Simulation summary

Calculations on Hf3BN2 (Immm) (-2.25% biaxial strain in the (001) plane, other dimensions held) with CHGNet 0.3.0 (machine-learned potential) yield a lowest Γ-point phonon frequency excluding acoustic modes (imaginary reported as negative) of 94.54 cm⁻¹.
With PET-OMat-S (machine-learned potential), we obtain for rhombohedral LaPtNiSi (R3m, no. 160) a lowest Γ-point phonon frequency excluding acoustic modes (imaginary reported as negative) of 78.61 cm⁻¹.
With HISS, we obtain for SnGe2O6 (Ima2) a lowest Γ-point phonon frequency excluding acoustic modes (imaginary reported as negative) of -76.31 cm⁻¹.
Calculations on orthorhombic CaMgRh₂C₂ (Fmmm, no. 69) (with the lattice vectors of CaMgRh₂N₂) with r2SCAN yield a lowest Γ-point phonon frequency excluding acoustic modes (imaginary reported as negative) of -46.23 cm⁻¹.
Calculations on tetragonal MgAl₂Te₄ (I4̄, no. 82) with r2SCAN yield a lowest Γ-point phonon frequency excluding acoustic modes (imaginary reported as negative) of 60.91 cm⁻¹, a κl,avg (300 K) of 5.409 W/(m·K), a lattice thermal conductivity perpendicular to the c axis at 300 K of 4.845 W/(m·K), a c-axis lattice thermal conductivity at 300 K of 6.538 W/(m·K) and an isotropic average of the lattice thermal conductivity tensor at 300 K in the absence of isotopic disorder of 5.600 W/(m·K).
With PBEsol, we obtain for monoclinic Sr₃Ca₃GeO₈ (C2/m, no. 12) (under biaxial strain of -3% in the (001) plane) a lowest Γ-point phonon frequency excluding acoustic modes (imaginary reported as negative) of 73.05 cm⁻¹, a one-third of the trace of the high-frequency dielectric tensor of 3.707 and a polarization-averaged long-wavelength refractive index of 1.925.
Calculations on monoclinic Mg₂Ge₂P₃Sb (C2, no. 5) with r2SCAN yield a lowest Γ-point phonon frequency excluding acoustic modes (imaginary reported as negative) of 85.56 cm⁻¹.
Calculations on high-pressure clinoenstatite (MgSiO3) (C2/c) with PET-MAD-S 1.6 (machine-learned potential) yield a lowest Γ-point phonon frequency excluding acoustic modes (imaginary reported as negative) of 169.1 cm⁻¹.
Calculations on hexagonal CePdP (P6₃/mmc, no. 194) with PET-OMat-S (machine-learned potential) yield a lowest Γ-point phonon frequency excluding acoustic modes (imaginary reported as negative) of 58.54 cm⁻¹.
With PBEsol, we obtain for monoclinic Pb₅C₄Ge (Cm, no. 8) a lowest Γ-point phonon frequency excluding acoustic modes (imaginary reported as negative) of 38.94 cm⁻¹.
With HSE06, we obtain for cubic Ba₂AuAs (Fm3̄m, no. 225) a lowest Γ-point phonon frequency excluding acoustic modes (imaginary reported as negative) of 55.70 cm⁻¹.
Calculations on monoclinic Cu₂Sn₂AsBiSb₂ (C2, no. 5) with LDA (remark: doubtful: it relaxed to a cell whose proportions differ from the given one's by over 8%) yield a lowest Γ-point phonon frequency excluding acoustic modes (imaginary reported as negative) of 46.18 cm⁻¹.